Calculations on Th₅AsSe₄ in Immm, orthorhombic with DFT-PBEsol yield a net spin moment of 0.00 Bohr magnetons per atom. With DFT-r2SCAN, we obtain for BiNb₃O₉ in P2₁/m, monoclinic a net spin moment of 0.00 Bohr magnetons per atom. Calculations on monoclinic Y₂MoO₆ with DFT-HSE06 yield a net spin moment of 0.00 Bohr magnetons per atom. Calculations on Hf₄ZnGa₁₁ in P4mm, tetragonal with DFT-r2SCAN yield a net spin moment of 0.00 Bohr magnetons per atom. With DFT-r2SCAN, we obtain for Ta₆Nb in R3̄, rhombohedral a net spin moment of 0.00 Bohr magnetons per atom. With DFT-r2SCAN, we obtain for Ba₂Zn₃F₁₀ in C2/m, monoclinic a net spin moment of 0.00 Bohr magnetons per atom. With DFT-r2SCAN, we obtain for ordered Sr₀.₂Ca₀.₈O in C2/m, monoclinic a net spin moment of 0.00 Bohr magnetons per atom. With r2SCAN+rVV10, we obtain for ordered Sb₂Se₁.₅S₁.₅ in Pmc2₁, orthorhombic a net spin moment of 0.00 Bohr magnetons per atom. Calculations on BaRu₂O₆ in P3̄1m, trigonal with DFT-HSE06 yield a net spin moment of 0.00 Bohr magnetons per atom. Calculations on SrRu₂Sb₂ in I4/mmm, tetragonal with DFT-PBEsol yield a net spin moment of 0.00 Bohr magnetons per atom. Calculations on Sc3PdAl3Ge2 in P-62m with r2SCAN+rVV10 yield a net spin moment of 0.00 Bohr magnetons per atom. Calculations on MgRuSb in P4/nmm with r2SCAN+rVV10 yield a net spin moment of 0.00 Bohr magnetons per atom.